Calculations on gaseous MoCl4(OMe) (name: tetrachloro(methoxo)molybdenum) with G0W0@ωB97X-D3(BJ)//ωB97X-D3(BJ) (remark: not checked against measurements) yield a negative of the energy of occupied level 7 relative to vacuum, counted from the highest, degenerate levels grouped of 11.9 eV, a negative of the energy of occupied level 8 relative to vacuum, counted from the highest, degenerate levels grouped of 12.6 eV, a negative of the energy of occupied level 9 relative to vacuum, counted from the highest, degenerate levels grouped of 12.8 eV, a negative of the energy of occupied level 10 relative to vacuum, counted from the highest, degenerate levels grouped of 12.9 eV, a negative of the energy of occupied level 11 relative to vacuum, counted from the highest, degenerate levels grouped of 13.4 eV and a negative of the energy of occupied level 12 relative to vacuum, counted from the highest, degenerate levels grouped of 14.0 eV.

With r2SCAN+rVV10, we obtain for the band of the antisymmetric N-H stretch of hydrogen-bonded NH2 bonded to Hf and Si (one mode per cell) at the reacting site after the step N-H* + HfCl4 → N-HfCl3* + HCl on β-Si3N4(0001) with 6.0 NH2 and 6.0 NH per nm² (1.5 nm² cell) (remark: not checked against measurements; the product may have lower forms) an IR intensity per cell with the field normal to the surface of 23 km/mol.